two-atom system of uncharged Ta and W in free space, spin treatment: unrestricted, state: lowest found; scalar-relativistic r2SCAN; S² expectation value at an internuclear distance of 1 Å: 0.75; S² expectation value at an internuclear distance of 1.1 Å: 0.75; S² expectation value at an internuclear distance of 1.2 Å: 0.75; S² expectation value at an internuclear distance of 1.3 Å: 0.75; S² expectation value at an internuclear distance of 1.4 Å: 0.75; S² expectation value at an internuclear distance of 1.5 Å: 0.75